First-principles data

Ga2S3 [R-3c], (11-20) surface plane, 9.3 Å thick film
functional: HSE06@PBE
theoretical lowest direct bandgap: 1.478 eV
measured: bulk Ga2S3 (Cc): band gap 3.2 eV

InGa2AlS6 [Cm]
functional: HSE06@PBE
theoretical lowest direct bandgap: 2.064 eV

BaYbPBr [R3m], (11-20) surface plane, 4.4 Å thick film
functional: PBE
remark: 4f levels left out
theoretical lowest direct bandgap: 1.287 eV

RbF [Fm-3m], (001) surface plane, 5.5 Å thick film
functional: HSE06@PBE
theoretical lowest direct bandgap: 6.769 eV
measured: bulk RbF (NaCl structure, Fm-3m): band gap 10.3 eV

Al5PAs3Sb [R3m], (11-20) surface plane, 4.0 Å thick film
functional: PBE+D3(BJ)
theoretical lowest direct bandgap: 1.978 eV

K2Na3Cl5 [I4/mmm], (100) surface plane, 6.3 Å thick film
functional: r2SCAN
theoretical lowest direct bandgap: 4.823 eV

rutile MgF2 [P42/mnm], (100) surface plane, 9.4 Å thick film
functional: PBE
theoretical lowest direct bandgap: 6.496 eV
measured: bulk MgF2 (P42/mnm): band gap 12.2 eV

MgBeO2 [P3m1], (11-20) surface plane, 13.5 Å thick film
functional: PBEsol
theoretical lowest direct bandgap: 3.523 eV

hexagonal ZnSe, (10-10) surface plane, 10.3 Å thick film
functional: LDA
theoretical lowest direct bandgap: 1.641 eV
measured: bulk ZnSe (wurtzite, P63mc): band gap 2.8 eV

GeBiSbTe4 [R3m], atomically thin sheet, 1-layer-thick film
functional: r2SCAN
theoretical lowest direct bandgap: 0.684 eV
measured: bulk GeBiSbTe4 (trigonal, R-3m): band gap 0.2 eV

KO4Cl [Pnma]
functional: HSE06@PBE
theoretical lowest direct bandgap: 7.896 eV
measured: band gap 6.0 eV (approximate value)

alpha-SnS [Pnma], atomically thin sheet, 1-layer-thick film
functional: r²SCAN+rVV10
theoretical lowest direct bandgap: 1.935 eV
measured: bulk SnS (orthorhombic, Pnma): smallest direct gap 1.3 eV